Formula & Space group & System & Functional & Remark & Result \\
\hline
VHfCN & R3m & - & DFT-PBE & - & density of states within about 0.2 eV of the Fermi level 0.440 states/eV per atom; mean Fermi velocity 4.098 10⁵ m/s \\
hexagonal NaPt3Al & P6/mmm & uniaxial [0001] strain of +2% & TPSS & - & density of states within about 0.2 eV of the Fermi level 0.337 states/eV per atom \\
hexagonal molybdenum diboride (MoB2) & P6_3/mmc & - & r2SCAN+rVV10 & - & density of states within about 0.2 eV of the Fermi level 0.182 states/eV per atom \\
tetragonal PbCuO2 & P4/nmm & +1.6% biaxial strain in (001), no Poisson relaxation & rev-vdW-DF2 & - & density of states within about 0.2 eV of the Fermi level 0.266 states/eV per atom; energy relative to the unstrained cell 5.496 meV/atom; mean in-plane stress, positive in tension 3.646 GPa \\
orthorhombic BeGeCTe & I2_12_12_1 & uniaxial [100] strain of -0.8% & DFT-r2SCAN & doubtful & density of states within about 0.2 eV of the Fermi level 0.089 states/eV per atom \\
TaTi2VSi4 & Pmm2 & at 4 GPa & DFT-PBEsol & - & density of states within about 0.2 eV of the Fermi level 0.571 states/eV per atom \\
TaMoS4 & P-6m2 & - & DFT (LDA) & - & density of states within about 0.2 eV of the Fermi level 0.390 states/eV per atom \\
T′-lanthanum copper oxide & I4/mmm & - & PBE+D3(BJ) & doubtful & density of states within about 0.2 eV of the Fermi level 0.132 states/eV per atom \\
orthorhombic Ti3MoSi3Ge & Pmm2 & biaxially strained by +2.4% in the (001) plane & DFT (LDA) & - & density of states within about 0.2 eV of the Fermi level 0.625 states/eV per atom \\
W2Mo & Cmme & +3.6% biaxial strain in the (001) plane & DFT-PBEsol & - & density of states within about 0.2 eV of the Fermi level 0.523 states/eV per atom \\
Nb2CAs MAX phase & - & biaxially strained by -2.4% in the (0001) plane & WC & - & density of states within about 0.2 eV of the Fermi level 0.381 states/eV per atom \\
hexagonal PdCo5 & P-6m2 & biaxially strained by -1.2% in the (11-20) plane & DFT (LDA) & - & density of states within about 0.2 eV of the Fermi level 0.927 states/eV per atom; spin polarisation near the Fermi level -61.58 %; largest spin moment on one atom 1.683 μB \\
rhombohedral RuCo3GeSi3 & R3 & biaxially strained by +1.5% in the (0001) plane & r2SCAN+rVV10 & - & density of states within about 0.2 eV of the Fermi level 0.522 states/eV per atom; spin polarisation near the Fermi level -55.08 %; largest spin moment on one atom 0.502 μB \\
Zr & Fm-3m & - & MS2 & - & density of states within about 0.2 eV of the Fermi level 1.438 states/eV per atom; mean Fermi velocity 4.892 10⁵ m/s; energy relative to the hcp structure 47.74 meV/atom \\
GeSe2 & P-3m1 & - & rev-vdW-DF2 & - & density of states within about 0.2 eV of the Fermi level 0.318 states/eV per atom; mean Fermi velocity 3.345 10⁵ m/s \\
monoclinic ordered Ga0.5Al0.5 & C2/m & biaxially strained by +1% in the (001) plane & DFT-PBEsol & doubtful: the k-mesh, or the interpolation on it, may be too coarse & density of states within about 0.2 eV of the Fermi level 0.383 states/eV per atom \\